1. amorphous Si53B30Al17 oxide: DFT (r2SCAN) (remark: a learned potential made the glass) total dielectric constant (electronic + ionic) 4.003